When Zr8S13Cl [#146] is calculated with DFT-r2SCAN, the ΔHf is -1.85 eV atom⁻¹.
When SnMoO4 [#65] is calculated with DFT-r2SCAN, the ΔHf is -1.89 eV atom⁻¹.
We ran r²SCAN+U on FeO [#40] and found that its ΔHf is -1.40 eV atom⁻¹. When FeO (Fm-3m) is measured, the formation enthalpy is -272 kJ/mol.
We ran DFT-r2SCAN on CrB-type TaB and found that its ΔHf is -0.88 eV atom⁻¹.